Simulation summary

crystal  system  functional  remark  thermodynamically stable charge state with E$_{F}$ at the valence band maximum of amorphous InGaZnO$_{4}$ [e]  stable charge state with the Fermi level at the conduction band minimum of a-InGaZnO$_{4}$ [e]
tungsten substituting for gallium near the interface of amorphous SiO$_{2}$ on amorphous InGaZnO$_{4}$, model 2  d$_{int}$ = 2.5 Å (in a-InGaZnO$_{4}$, from interface #1)  HISS  one site in one model; shallow levels aren't counted; includes a wider rearrangement of the stack  3  2